| compound | system | method | remark | energy of dissociation at 0 K [eV] |
|---|---|---|---|---|
| gas-phase dissociation Ge(CH2tBu)Cl3⁺ → Ge(CH2tBu)Cl2 + Cl⁺ | - | ωB97M-V//ωB97X-D3(BJ) | not checked against measurements; the ion is at best metastable | 7.09 |
| the gas-phase dissociation MoF2(OH)⁻ → MoF2 + OH⁻ | - | ωB97M-V//ωB97X-D3(BJ) | not checked against measurements; a ground state's spin is unsure | 3.69 |
| fragmentation of gaseous AsI<sub>3</sub>⁺ to AsI<sub>2</sub>⁺ and a neutral I atom | - | ωB97M-V//ωB97X-D3(BJ) | not checked against measurements | 0.92 |
| the gas-phase dissociation S2F2⁻ → SF⁻ + SF | parent molecule: disulfur difluoride | ωB97M-V//ωB97X-D3(BJ) | not checked against measurements | 2.27 |
| fragmentation of gaseous SiFCl⁺ to SiCl⁺ and a neutral F atom | - | ωB97M-V//ωB97X-D3(BJ) | not checked against measurements | 3.40 |
| gas-phase dissociation Ir(Me-amd)(CO)2⁻ → Ir(CO)2 + Me-amd⁻ | Me-amd: N,N'-dimethylacetamidinato | ωB97M-V//ωB97X-D3(BJ) | not checked against measurements | 2.54 |
| gas-phase dissociation FeCp(OH)⁺ → Fe(OH) + Cp⁺ | - | ωB97M-V//ωB97X-D3(BJ) | not checked against measurements; a ground state's spin is unsure; spin-contaminated | 4.10 |
| gas-phase dissociation Co(iPr-amd)⁺ → Co⁺ + iPr-amd | iPr-amd: N,N'-diisopropylacetamidinato | ωB97M-V//ωB97X-D3(BJ) | not checked against measurements | 4.67 |
| gas-phase fragmentation of the SnHCl⁻ anion to SnH⁻ and atomic chlorine | - | ωB97M-V//ωB97X-D3(BJ) | not checked against measurements | 4.16 |
| the gas-phase dissociation MnO(OH)⁺ → Mn(OH) + O⁺ | - | ωB97M-V//ωB97X-D3(BJ) | not checked against measurements; spin-contaminated | 8.46 |
| SnClBr⁻(g) → SnBr(g) + Cl⁻(g) | - | ωB97M-V//ωB97X-D3(BJ) | not checked against measurements | 1.96 |
| gas-phase dissociation SiH2(thf)⁻ (in loosely held pieces) → SiH(thf)⁻ (as loosely held pieces) + H | thf: tetrahydrofuran | ωB97M-V//ωB97X-D3(BJ) | not checked against measurements | 3.15 |
| the gas-phase dissociation C2H3Cl⁻ (in loosely held pieces) → C2H3 + Cl⁻ | parent molecule: chloroethylene | ωB97M-V//ωB97X-D3(BJ) | not checked against measurements; the ion is at best metastable | 0.35 |
| gas-phase unimolecular decomposition of the WO<sub>2</sub>Br cation to WO<sub>2</sub> + Br⁺ | - | ωB97M-V//ωB97X-D3(BJ) | not checked against measurements; spin-contaminated | 6.38 |
| gas-phase dissociation ZnMe(tBu)⁺ → ZnMe + tBu⁺ | - | ωB97M-V//ωB97X-D3(BJ) | not checked against measurements | 1.41 |
| the gas-phase dissociation CFBr2⁻ → CBr2⁻ + F | - | ωB97M-V//ωB97X-D3(BJ) | not checked against measurements | 4.70 |
| Mg + F⁻ dissociation channel of gas-phase MgF⁻ | - | ωB97M-V//ωB97X-D3(BJ) | not checked against measurements | 2.34 |
| the gas-phase dissociation tBu⁺ → CMe2⁺ + CH3 | parent molecule: tert-butyl radical | ωB97M-V//ωB97X-D3(BJ) | not checked against measurements | 4.87 |
| gas-phase dissociation MoCl3(NEtMe)⁺ → MoCl2(NEtMe)⁺ (rearranged) + Cl | - | ωB97M-V//ωB97X-D3(BJ) | not checked against measurements | 3.48 |
| gas-phase dissociation WF6(SMe2)⁺ (in loosely held pieces) → WF5(SMe2)⁺ + F | - | ωB97M-V//ωB97X-D3(BJ) | not checked against measurements | 3.35 |
| gas-phase fragmentation [Co(CO)<sub>2</sub>(NO)(NH<sub>3</sub>)]⁺ → [Co(CO)<sub>2</sub>(NH<sub>3</sub>)]⁺ + NO | - | ωB97M-V//ωB97X-D3(BJ) | not checked against measurements; spin-contaminated | 0.76 |
| gas-phase dissociation MoOCl(NEtMe)⁻ → MoO(NEtMe) + Cl⁻ | - | ωB97M-V//ωB97X-D3(BJ) | not checked against measurements | 2.29 |
| the gas-phase dissociation TaCl5(NH3)⁻ → TaCl4(NH3) + Cl⁻ | - | ωB97M-V//ωB97X-D3(BJ) | not checked against measurements | 2.49 |
| the gas-phase dissociation SiF2(NHMe)⁺ → SiF2⁺ + NHMe | - | ωB97M-V//ωB97X-D3(BJ) | not checked against measurements | 5.71 |